First-principles data

Within r²SCAN+rVV10, polar o-HfO2 with 6.25% of the cations replaced by In and 1.56% of the O sites left vacant as compensation ((111) thin film under +2% biaxial strain, one quasirandom Hf30In2O63 supercell) is found to have a mean Born effective charge on In atoms of 3.58 e, a mean Born effective charge on Hf atoms of 5.17 e and a mean Born effective charge on O atoms of -2.57 e.